Computed values

compound  case  functional  remark  reaction energy (each species adsorbed separately) [eV]
the reaction HF* → F* + H* on Al-terminated RuAl(100) precovered with 14.9 F per nm²  1.07 nm² cell  optB88-vdW//rev-vdW-DF2  not checked against measurements; the surface itself rearranges; the layer rearranges into a higher form than its reference, and a lower one may exist  -1.07
the reaction Ni(CH2CHCH2)* + H* → Ni* + CH3CHCH2* on Al-terminated NiAl(100)  -  optB88-vdW//rev-vdW-DF2  this method puts whole depositions too far uphill  0.16